According to PBEsol, MgSe₂Zn (Pna2₁) has a total (electronic + ionic) dielectric constant of 9.
At the EV93 level, Mg₄SSe₂Te (P-4m2) shows an average high-frequency dielectric constant of 4.383, a long-wavelength index of refraction (isotropic average) of 2.094 and a birefringence (ne − no) of -0.004.
At the HISS+SOC level, CoPtSi₄ (P4/mmm) (external pressure of 6 GPa) shows a mean density of states in a window of roughly ±0.2 eV centred on EF of 0.191 states/eV per atom.
At the SCAN+rVV10 level, skippenite (Bi₂Se₂Te) (R-3m) ((0001)-plane biaxial strain: -0.75%) shows a strain energy per atom of 0.956 meV/atom and an average in-plane normal stress (+ tensile, − compressive) of -0.598 GPa.